{"compound": "BaNa2S2", "space_group": "P-3m1", "method": "DFT-PBE", "compression modulus [GPa]": 34}
{"compound": "half-Heusler NiHfSi", "system": "(001)-plane biaxial strain: -2.25%", "method": "DFT-PBE", "remark": "doubtful", "static dielectric constant": 24.1}